DFT results

Task: estimate the r2SCAN result for orthorhombic Ba2GeSi (Amm2).
Answer: mean interband ε2 from 800 to 2500 nm 12

Q: What does r2SCAN give for hexagonal MnFe3 (P6_3/mmc)?
A: The mean interband ε2 from 800 to 2500 nm is 45.

Q: What does HSE06 give for orthorhombic RbLuNiO3 (Cmcm)?
A: The sizes of the largest moments within atomic spheres (Ni) is 1.58 μB.

Q: What does r²SCAN+U give for monoclinic LaTiSi2O7 (C2)?
A: The Curie temperature is 1.5 K, the mean field temperature is 2.1 K, the Curie Weiss temperature is 2.1 K, the magnon bandwidth is 1.7 meV, the spin wave stiffness is 5.1 meV Å² and the exchange stiffness is 0.02 pJ/m.